DFT results

With r2SCAN meta-GGA, we obtain for TiTa5Nb2 (I4/mmm) a mean Bader basin volume V<sub>Bader</sub> of Ti of 11.4 Å³, a mean Bader basin volume V<sub>Bader</sub> of Ta of 19.4 Å³ and a mean Bader basin volume V<sub>Bader</sub> of Nb of 17.3 Å³.